Computed values

tetragonal FeNb₅ [#123] / PBEsol / volume per atom 16.3 A^3/atom
rhombohedral Ag₃Ni₂ [#166] / HSE12s (remark: doubtful) / volume per atom 16.0 A^3/atom